Computed values

We ran r2SCAN meta-GGA on a Ga atom (bonded to 5 O; 2.90 Å from the defect) at an O vacancy (charge 0; the missing O was bonded to 3 In; nearest metals In at 1.7 Å, In at 2.1 Å, In at 2.4 Å, Ga at 2.9 Å and Ga at 3.5 Å) in melt-quenched amorphous InGaZnO4 (quench rate 3 K/ps) (remark: such values missed their lab check; a learned potential made the glass) and found that its quadrupole coupling C_Q of ⁷¹Ga is -13.8 MHz and its field-gradient asymmetry η is 0.68.